DFT results

We ran HSE06 + transition-state theory with r2SCAN prefactors on interstitial H in a-InGaZnO$_4$ at a reduced density of 5.53 g/cm³ (mean over sites) (remark: a learned potential made the glass; not checked against measurements; only 11 of 32 sites gave a value; in r2SCAN it would probably ionise first at some sites; a larger cell would probably lower r2SCAN's barrier at some sites) and found that its base-10 logarithm of the transition-state-theory rate (per second) for metal-bound H to hydroxyl conversion over the lowest barrier, q = -1, 100 °C is -0.4.

We ran r2SCAN + transition-state theory on an O vacancy in amorphous In2O3 (in cells of 150 atoms) (mean over sites) (remark: a learned potential made the glass; not checked against measurements; leaves out hops that are too fast for the theory, which lowers the mean) and found that its log10(k/s⁻¹) for the lowest-barrier vacancy jump at 100 °C, q = +2 is 3.9, its log10(k/s⁻¹) for the lowest-barrier vacancy jump at 250 °C, q = +2 is 6.4 and its log10(k/s⁻¹) for the lowest-barrier vacancy jump at 400 °C, q = +2 is 7.9.